interstitial O atom in the vicinity of the a-HfO₂/a-In₂O₃ interface, 3.4 Å from interface 2 in a-HfO₂, coordinated by 3 Hf and 1 O in the 0 charge state and by 3 Hf in the -2 charge state by HSE (remark: one site in one model; its depth differs with its charge; this method missed its lab check) => spacing of the (q/q−1) and (q+1/q) charge transition levels, U_eff = ε(q/q−1) − ε(q+1/q), at q = -1 -0.67 eV
amorphous gallium-zinc oxide (1:1 Ga:Zn), O atom (neighbours Ga at 1.83 Å (which has 4 O), Zn at 1.94 Å (4 O), Zn at 2.02 Å (4 O); 3.4 Å from the defect) at an O vacancy (charge 0; the missing O was bonded to 1 Ga and 3 Zn; nearest metals Ga at 1.6 Å, Zn at 1.8 Å, Zn at 2.5 Å, Zn at 2.7 Å and Ga at 3.6 Å), smeared by 1 eV, energy axis anchored to the peak position measured for ZnO by LAK with a full core hole on r²SCAN geometries (remark: such values missed their lab check; a learned potential made the glass) => O K-edge absorption onset at a cross section of 0.25 Mb 531.68 eV, centre of gravity of the oxygen K-edge X-ray absorption spectrum over 528–548 eV 538.84 eV, X-ray absorption peak energy Ep (O K edge, 1st of 3 peaks) 534.4 eV, position of the 2nd of 3 oxygen K-edge absorption peaks 538.0 eV, O K-edge photoabsorption peak location (no. 3 of 3) 543.6 eV
amorphous In-Ga-Zn-O (In:Ga:Zn = 2:1:3), O atom (bonded to 4 In at 2.08 to 2.40 Å), pristine, quenched model 6 by r²SCAN with semicore states (remark: such values missed their lab check; a learned potential made the glass) => C_Q(¹⁷O) -2.35 MHz
alpha-quartz SiO2 (space group P3221), As on Si's site next to Hf on Si's site, charge 0, spin 1/2, about C1 symmetry, nucleus: O with 2 Si at 1.62 to 1.63 Å, 4.23 Å from the atom with the most spin by HSE (remark: this charge is never the stable one) => ¹⁷O isotropic hyperfine coupling constant -3.77 MHz, anisotropic part b of the ¹⁷O hyperfine interaction (A∥ = a_iso + 2b) -2.69 MHz, e²qQ/h for ¹⁷O -5.13 MHz, asymmetry of the EFG tensor 0.30, Voronoi spin population of the atom 0.014 electrons, site-projected net spin of s character (PAW sphere) 0.001 electrons
aluminum nitride (AlN), B_Al-Va_Al pair, defect charge -1, C1 point symmetry by RPBE at r²SCAN's lattice => length of the shortest B–N bond at the defect center 1.573 angstrom
(0001) surface of β-Si₃N₄ covered with NH₂ (6.0 nm⁻²) and NH (6.0 nm⁻²), reaction Si-N-H* + AlCl3 → Si-N-AlCl2* + HCl (next cycle's ligand exchange; following N-H* + SiCl4 → N-SiCl3* + HCl and then N-SiCl3* + NH3 → N-SiCl2(NH2)* + HCl and then N-SiCl2(NH2)* + NH3 → N-SiCl(NH2)2* + HCl and then N-SiCl(NH2)2* + NH3 → N-Si(NH2)3* + HCl; the grafted Si is bonded to one NH of the surface), simulation cell of area 1.50 nm² by HSE06-D3(BJ)//r²SCAN+rVV10 with a ωB97M-V cluster correction (remark: r2SCAN+rVV10 missed its lab check on barriers) => activation energy from the adsorbed state 0.88 eV, E(TS) − E(separated reactants) -1.64 eV, Ea,rev (from adsorbed products) 0.08 eV, overall energy barrier including desorption (largest rise from any state to a subsequent one) 1.07 eV
reaction Ni(CH2CHCH)* → Ni* + CH2CHCH* on Ni/Si-terminated NiSi(010) (axes b < a < c) by optB88-vdW//rev-vdW-DF2 (remark: this method puts whole depositions too far uphill) => ΔE_rxn (species adsorbed separately) -0.11 eV
cubic molybdenum (Mo) (space group Im3̄m), W_Mo-H_i pair, 108-site supercell, pair distance 5.30 Å, no shared host neighbors, H coordinated to 4 Mo by PBEsol on rescaled r²SCAN geometries (remark: not checked against measurements) => pair binding energy (positive when binding is favorable) 0.001 eV
reaction Ru(CH2CHCHCH2)(PhEt)* → Ru(CH2CHCHCH2)* + PhEt* on Ru(0001), PhEt: ethylbenzene by rev-vdW-DF2 (remark: this method missed its lab check; a bond is so stretched that an adsorbate may be little more than its pieces) => forward activation barrier from the adsorbed reactant 0.26 eV
splitting of CHCHCCHCHC* into co-products CHCHCCH* and CHC* on the (100) face of rhodium by r²SCAN+rVV10//rev-vdW-DF2 (remark: not checked against measurements) => ΔE_rxn (species adsorbed separately) -0.25 eV
4H-SiC (space group P63mc), As on Si's site next to C on Si's site, 4H polytype, charge +1, on the Si site with 4 C at 1.88 to 1.89 Å, atom: Si with 4 C at 1.86 to 1.95 Å, 3.1 Å from the defect by HSE06 ΔSCF on r²SCAN geometries (remark: such values missed their lab check; the frozen core may make Si's shifts 10 to 20% too large) => Si 2p XPS chemical shift vs. the equivalent site in the defect-free crystal 0.47 eV, Si 2p BE shift referenced to the mean over Si sites in the pristine host 0.45 eV
(100) surface of Si₀.₅Ge₀.₅ in the 2×1 reconstruction with one H at each end of every dimer, etch step (*GeH)(*Si)2Si(OH) + H2O(g) + H2O(g) → (*Si)2Si(OH)2 + *GeH2 + H2O(g) (H2O breaking the Si-Ge dimer bond, with a second H2O as the proton's relay), reacting Si initially bonded to O (1.66 Å), Si (2.35 Å), Si (2.36 Å) and Ge (2.47 Å), breaking the 2.47 Å bond, cell area 1.22 nm² by r²SCAN+rVV10 (remark: one random arrangement of the alloy) => change in zero-point energy on co-adsorption of the two molecules before they react 0.19 eV, vibrational zero-point energy of the separated products relative to that of the separated reactants 0.00 eV
amorphous Ga-Zn oxide (Ga:Zn = 5:1), O atom (bonded to 2 Ga and 1 Zn; 2.85 Å from the defect) at an O vacancy (charge +2; the missing O was bonded to 3 Ga; nearest metals Ga at 1.9 Å, Ga at 2.6 Å, Ga at 2.8 Å, Ga at 3.0 Å and Ga at 3.0 Å) by r²SCAN (remark: not checked against measurements; a learned potential made the glass; includes a lasting rearrangement of the glass; without the cell's charged background, about 0.2 eV higher per unit of positive charge; with the core hole its sign may differ) => ΔEB(O 1s, initial state) with respect to the pristine-film O average -0.03 eV, O 1s binding energy shift in the initial-state approximation, relative to the same atom without the defect 0.33 eV
amorphous indium-gallium oxide (1:5 In:Ga), Ga atom (bonded to 4 O; to 5 O without the defect; 3.97 Å from the defect) at an O vacancy (charge +2; the missing O was bonded to 3 Ga; nearest metals Ga at 2.1 Å, Ga at 2.4 Å, Ga at 3.0 Å, Ga at 3.1 Å and Ga at 3.6 Å) by LAK on r²SCAN geometries (remark: such values missed their lab check; a learned potential made the glass; includes a lasting rearrangement of the glass) => gallium-71 quadrupolar coupling C_Q 26.9 MHz
saddle point for P migration into the Al/Sc-terminated (111) surface of Al₃Sc, P areal density 1.1 nm⁻², path endpoints: lowest-energy subsurface sites ≤ 2.15 Å and 2.15–4.3 Å deep by rev-vdW-DF2 (remark: the saddle leads to a state with a displaced host atom) => P vib. freq. (fixed host, lower of 2 modes ⊥ to path) 235 cm-1, vibrational wavenumber of P in the frozen host (upper of two modes normal to the path) 280 cm-1
bare Ir(111), ordered monolayer of the carboxylic acid C12H22O2 (R-COOH → RCOO* + ½ H2, R = undec-10-enyl), 5.24 molecules per nm², 1 per cell by rev-vdW-DF2 => number of gauche defects in the tails 0 per cell, ⟨N_bonds⟩ (molecule–surface) 2 per molecule, mean O_ads–Ir_surf bond length 2.11 angstrom
gas-phase ligand exchange between TaH(CH₃)₂Cl₂ and AlH₃ to form TaH₂(CH₃)Cl₂ and AlH₂(CH₃) by CCSD(T)//ωB97X-D3(BJ) (remark: not checked against measurements; its basis overbinds saddles with such heavy atoms, so the barrier is probably too low) => enthalpy change at 298 K from the separated reactants to the singlet activated complex of step 2 of 2 -43.4 kJ mol⁻¹
orthorhombic hafnium oxide (HfO₂) (space group Pca2₁), Zr_Hf-Hᵢ pair, charge +1, C1 symmetry, local vibrational mode: the highest of 3, mainly a stretch of O-H by r²SCAN => single-mode anharmonic fundamental ν01 3380 cm-1, ν_anh(0→2) 6563 cm-1, ν_anh(0→1) with D replacing H 2496 cm-1, hydrogen-to-deuterium ratio of anharmonic vibrational wavenumbers 1.354, relative anharmonic shift from the harmonic wavenumber -5.2 %
amorphous In-Ga-Zn oxide (In:Ga:Zn = 4:1:1), O atom (neighbours In at 2.09 Å (which has 6 O), In at 2.16 Å (5 O), In at 2.18 Å (5 O), In at 2.26 Å (7 O)), defect-free, quenched sample 7, rearranged to a lower form, 1 eV broadening, energy scale calibrated to ZnO's measured peak by r²SCAN with half a core hole (remark: not checked against measurements; a learned potential made the glass) => X-ray absorption cross-section σ at O K-edge peak 1 of 2 0.88 Mb, peak absorption cross section at the oxygen K edge (2nd peak out of 2) 1.40 Mb
interstitial F atom in the vicinity of the a-HfO₂/a-InGaZn₄O₇ interface, d = 0.4 Å from interface 2 into the a-InGaZn₄O₇, q = +1: bonded to 2 Hf, q = -1: bonded to 1 Hf, Fermi level at the valence-band maximum of amorphous InGaZn₄O₇, relative to F₂ molecules by HISS (remark: one site in one model; its depth differs with its charge; not checked against measurements) => ΔEf, charge state -1 0.62 eV
Ge dangling bond back-bonded to two Ge and one O near the Al₂O₃/Ge(001) interface, 0.9 Å into the Ge from interface 1, the upper (001) face of Ge against Al2O3, total charge 0, reaction: Ge-H → bare Ge + H in a nearby bond by r²SCAN + transition-state theory with a kT/h prefactor (remark: one path at one site in one model; the bonds that change differ from those named; not checked against measurements) => log10(kf/s⁻¹) with zero-point energy correction at 125 °C -11.5, log10(kf/s⁻¹) with zero-point energy correction at 400 °C -1.3, log10 of the reverse-reaction rate per second with zero-point vibrational energy correction, 125 °C -4.5, log10 of the reverse-reaction rate per second with zero-point vibrational energy correction, 400 °C 2.8
magnesium oxide (MgO), Tc_Mg, charge +3, spin 1, about D4h symmetry, nucleus: O with 1 Tc at 1.93 Å and 5 Mg at 2.18 to 2.36 Å, 1.93 Å from the atom with the most spin, mean of 4 alike by r²SCAN on HSE06 geometries => e²qQ/h for ¹⁷O 2.49 MHz, Voronoi spin population of the atom 0.055 electrons
outward diffusion of O at the Al-terminated NiAl(100) surface, 1.5 O atoms/nm², from its most stable site 2.15 to 4.3 Å deep to that up to 2.15 Å deep by RPBE + harmonic transition-state theory on rescaled rev-vdW-DF2 geometries and vibrations (remark: not checked against measurements) => log₁₀(k/s⁻¹) at 200 °C 12.2, log₁₀(k/s⁻¹) at 300 °C 12.4, log₁₀(k/s⁻¹) at 400 °C 12.5
the first intermediate in the aqueous cleavage of the Ge-O bond of Ge(OH)3-OSiH3 (a cluster model of SiGe's oxide) by H3PO4, 2 further explicit waters, etchant at 1 mol/L, associative path; at this point: adduct by ωB97M-V/SMD//B3LYP-D4 => WBI of the Ge–O bond to the leaving group 0.62, IAO partial charge of the central Ge 1.74 e, IAO charge on the leaving O -1.01 e
interstitial O atom in the vicinity of the a-HfO₂/a-InGaZnO₄ interface, 3.2 Å into the amorphous HfO2 from interface 2, bonded to 1 Hf + 1 O at charge +2, bonded to 1 Ga + 2 In + 1 Zn at charge -2 by HSE (remark: one site in one model; a metastable level; not converged with the cell's size; its depth differs with its charge; this method missed its lab check) => Fermi level above the amorphous InGaZnO₄ VBM at which charge states +2 and +1 have equal formation energy 1.56 eV, trap depth below the conduction band of amorphous InGaZnO₄, +2/+1 transition 1.07 eV, Fermi level above the amorphous HfO₂ VBM at which charge states +2 and +1 have equal formation energy 1.06 eV, trap depth below the conduction band of amorphous HfO₂, +2/+1 transition 4.50 eV
a-InGaZnO₄ with 6.9 surface OH sites per nm², band of the O-H stretch of hydrogen-bonded OH bonded to two Zn (the lower in wavenumber of 2 such; one mode per cell) at the reacting site after the step O-MoO2Cl* + H2O → O-MoO2(OH)* + HCl (earlier: MoO2Cl2 binds at O-H and loses Cl as HCl), simulation cell of 1.2 nm² by r²SCAN+rVV10 (remark: one small patch, and a learned potential made the glass; the product may have lower forms) => mean internuclear distance r of the bonds taking part in the stretch 0.974 angstrom, bond-projected interatomic force constant in Cartesian coordinates 44.3 eV/Å², length of the H···O hydrogen bond 2.00 angstrom
aqueous-phase Ge–Ge cleavage reaction of Ge(GeH₃)(OH)₂-GeH₃ (a cluster model for Ge) with HF, 4 additional explicit H₂O, etchant at 1 mol L⁻¹, associative reaction path by r²SCAN-D4/SMD//B3LYP-D4 (remark: this method missed its lab check; in ωB97M-V/SMD it lies below a neighboring minimum, so is no barrier from that side) => ΔG‡(TS1) relative to separated reactants (Ge–F formation + 2 H transfers, 25 °C) 37.4 kJ mol⁻¹, TS3 free energy referenced to the free reactants (H transfer, 25 °C) 106.9 kJ mol⁻¹
adsorbed AlI₂ on the Al-terminated ZrAl₃(110) slab in the D0₂₃ structure by optB88-vdW//rev-vdW-DF2 (remark: the same calculation in rev-vdW-DF2 missed its lab check; some starts fell apart, so it may be short-lived) => energy of formation from Al(s), HI(g) and H₂(g) -3.70 eV
AlAs (F-43m) with C on 3.12% of the As sites (6.8×10²⁰ cm⁻³), periodic array of neutral dopants, at the undoped r2SCAN lattice, no spin-orbit coupling by r²SCAN (remark: not checked against measurements) => energy shift on doping of the lowest component of the split conduction band minimum 0.000 eV, Bloch spectral weight of the lowest-lying level of the split CB edge 66 %, energy shift on doping of the second-lowest component of the split conduction band minimum 0.099 eV, CB-edge spectral weight in the 2nd-lowest split level 31 %
gas-phase ligand exchange between TaF₅ and Ga(CH₃)₃ to form Ta(CH₃)F₄ and Ga(CH₃)₂F by ωB97X-D3(BJ) => ΔrS(298 K, 1 bar) 20.7 J/(mol K), change in zero-point energy on reaction -0.1 kJ mol⁻¹
reaction Al(C2H5)2(dmap)* → Al(C2H5)(dmap)* + C2H5* on Al/Cu-terminated η2-CuAl(001) (axes b < c < a), dmap: 1-dimethylamino-2-propoxide by RPBE//rev-vdW-DF2 (remark: the barrier may be too low, as DFT didn't follow the whole path; the barrier may be far too high, as the path may not begin at the reactant's lowest pose) => forward activation barrier from the adsorbed reactant 0.39 eV, transition-state energy referenced to the vapour-phase reactant 0.10 eV
Ni replacing Si at the (114)[11̄0] STGB in C11b WSi₂, most compressed Si substitutional site, solute coverage 1/0.82 nm⁻² by r²SCAN (remark: not checked against measurements) => solute segregation energy, referenced to a substitutional site in bulk WSi₂ (negative values favour segregation) -0.78 eV